Simulation summary

| compound | space group | system | method | remark | net μ_spin per cell [Bohr magnetons] | maximum atom-resolved spin moment [Bohr magnetons] |
|---|---|---|---|---|---|---|
| ordered BiTe0.5Se0.5 | P3m1 | I substitutional on Se (site 1 of 3), 1 out of 9 | PBE+D3(BJ) | doubtful | 0.035 | 0.002 |